compound, system, functional, remark, result
formation of surface-bound CHCHCHCC from adsorbed cyclo[CCCHCHCH] on the Si termination of PtSi(011) (lattice constants b < a < c), -, optB88-vdW//rev-vdW-DF2, not checked against measurements; the surface itself rearranges, reaction energy (each species adsorbed separately) 0.79 eV
monoclinic ZrO₂, "Hᵢ–N_O pair, ground-state structure at each charge state q", DFT (r2SCAN), the pair may not be bound; its two charges lie on unlike sites or axes; not checked against measurements, transition level above valence band (0/-2) 3.71 eV; pressure coefficient of the transition level's height above the valence band (0/-2) 23 meV/GPa; pressure coefficient of the transition level's depth below the conduction band (0/-2) -22 meV/GPa
the reaction SiBrI* → SiBr* + I* on Si-terminated TiSi(210) (axes b < c < a), -, r2SCAN+rVV10//rev-vdW-DF2, not checked against measurements, reaction energy (each species adsorbed separately) 0.13 eV
gas-phase reaction BMe2(NHiPr) → BMe2(NH2) + propene, -, r2SCAN-D4//PBE0-D3(BJ), not checked against measurements, reaction enthalpy at 298 K 71.0 kJ/mol